Computed values

compound & symmetry & functional & remark & formation energy [eV/atom] \\
\hline
Cd$_{3}$Ga$_{2}$O$_{8}$Sn & Cm & MACE-MPA-0 (machine-learned potential) & - & -1.59 \\
NbWS2Se2 & Pm & DFT-LDA & doubtful: it includes the strain energy of another functional's geometry & -0.95 \\
O$_{12}$Si$_{3}$Ti$_{2}$Zr & P1 & GGA-PBEsol & - & -2.98 \\
NbSSe & R3m & MS2 & doubtful: it includes the strain energy of another functional's geometry & -1.01 \\